DFT-r2SCAN predicts that Br substituting for S in Cu2GaAlS4 [I-42m] (1 in 16) has a calculated widest gap in the density of states around EF of 0.917 eV and a calculated energy gap between occupied and unoccupied states of 0.000 eV. DFT-r2SCAN predicts that CuAgTlAlS4 [I-4] has a hole conductivity effective mass (directional harmonic mean) of 0.388 m_0, a GH of 22.18 GPa, a Young's modulus (Voigt–Reuss–Hill average) of 59.92 GPa, a c11 of 86.59 GPa, a c12 of 59.05 GPa and a c13 of 57.90 GPa. DFT-r2SCAN gives the (110) surface plane of Ir3PtAl4 [P4/mmm] (10.3 Å film) an electronic DOS in a window of about ±0.2 eV centered on the Fermi energy of 0.442 states/eV per atom. DFT (LDA) gives the (010) surface plane of PbCdSnTe3 [Imm2] (6.3 Å film) an electron affinity of 4.41 eV.